We ran PBEsol on r²SCAN+rVV10 geometries on an isolated slab with 8 metal-atom layers built from bulk P21/c HfO2 in the (011) orientation (at -3% biaxial strain, bare) (remark: not checked against measurements) and found that its surface formation energy (mean of both faces, relative to the equally strained crystal) is 1.6 J/m2, its excess energy over the strain-free bulk monoclinic polymorph (P21/c) is 513.2 meV per cation, its ΔE_bulk of the parent crystal at the same strain vs. the strain-free m-phase (P21/c) is 70.5 meV per cation and its absolute electrostatic potential energy difference between the vacuum regions on either side of the slab is 0.00 eV.

When an O atom (neighbours Ga at 1.94 Å (which has 3 O), Ga at 2.08 Å (5 O), In at 2.24 Å (6 O), In at 2.26 Å (6 O); 2.79 Å from the defect) at an O vacancy holding two H (charge +1; as H2; the missing O was bonded to 1 In and 2 Ga; nearest metals Ga at 1.8 Å, In at 2.1 Å, Ga at 3.0 Å, Ga at 3.0 Å and Ga at 3.2 Å) in a-InGaO (In:Ga = 1:1) is calculated with DFT-r2SCAN (remark: a learned potential made the glass; it may ionize in a larger cell; this form is never the stable one in HSE06), the local s spin magnetization inside the PAW sphere is 0.005 electrons and the spin-up minus spin-down p occupancy of the atom's PAW sphere is 0.032 electrons.